Calculated properties

We ran PBEsol on HSE06 geometries on the Y_Zr–Nb_Zr pair in monoclinic zirconia (charge -1, spin 1/2, about C1 symmetry, nucleus: Nb with 7 O at 2.01 to 2.28 Å, part of the defect and with the most spin) (remark: transition-metal guests' couplings missed their lab check; the orbital term is left out, and may be large) and found that its dipolar ⁹³Nb hyperfine coupling T (A∥ = A_iso + 2T) is 76.1 MHz.

We ran DD-PBE0 on HSE06 geometries on Nb_Ga in alpha-gallium nitride (charge 0, spin 1, about C3v symmetry, nucleus: Nb with 4 N at 2.06 to 2.16 Å, part of the defect and with the most spin) (remark: transition-metal guests' couplings missed their lab check; the orbital term is left out, and may be large) and found that its dipolar ⁹³Nb hyperfine coupling T (A∥ = A_iso + 2T) is 22.4 MHz.

We ran DD-PBE0 on HSE06 geometries on the Si_Hf–Nb_Hf pair in monoclinic hafnium oxide (space group P2₁/c) (charge -1, spin 1, about C1 symmetry, nucleus: Nb with 7 O at 2.10 to 2.31 Å, part of the defect and with the most spin) (remark: transition-metal guests' couplings missed their lab check; the orbital term is left out, and may be large) and found that its dipolar ⁹³Nb hyperfine coupling T (A∥ = A_iso + 2T) is -22.5 MHz.